First-principles data

MnP-type NiSi, ε_[010] = +1.5%, uniaxial; r2SCAN meta-GGA; density of states within about 0.2 eV of the Fermi energy 0.249 states/eV per atom; energy relative to the unstrained structure 1.220 meV per atom; stress along the uniaxial loading direction (positive for tension) 2.247 GPa
AuPS2 (Pm), ε_biax = +2% in the (100) plane; HSE06+D3; a-axis lattice constant 5.416 Å; lattice parameter b 3.279 Å; unit-cell parameter c 5.651 Å; ρ_calc 5.149 g cm⁻³; average nearest-neighbour interatomic distance 2.113 Å; d_min(P–first shell) 1.997 Å
Cs2Pd2PtSe4 (Fmmm), under biaxial strain of +1.5% in the (010) plane, other dimensions fixed; r2SCAN meta-GGA; static dielectric constant κ 10
RbIn2TlSe4 (P-6m2); DFT (PBEsol) (remark: without LO-TO splitting); top zone-centre optical mode 201 cm-1
In2Te (Cmcm); HSE06 hybrid DFT; density of states within about 0.2 eV of the Fermi energy 0.297 states/eV per atom
NbIrGe (P-6m2); r2SCAN meta-GGA; room-temperature resistivity 24 μΩ-cm
Sc2TaTi3Fe6 (I4mm); r2SCAN+rVV10; atomic volume 13 Å³ per atom
K4H2ClBr (P2/m), ε_biax = -3% in the (001) plane; r2SCAN meta-GGA (remark: without LO-TO splitting); top zone-centre optical mode 654 cm-1
WGa2 (R-3m); r2SCAN+SOC; atomic volume 17 Å³ per atom
zinc-blende Si0.5Ge0.5 (F-43m), ε_[110] = +0.75%, uniaxial; DFT (PBEsol); wavenumber of the lowest-lying optical phonon at the Brillouin zone centre (negative if imaginary) 403.8 cm-1
Zn2SnTe2Se2 (P2), at p = 6 GPa; r2SCAN meta-GGA (remark: without LO-TO splitting); top zone-centre optical mode 236 cm-1
Zr3In (P63/mmc); WC; density of states within about 0.2 eV of the Fermi energy 0.941 states/eV per atom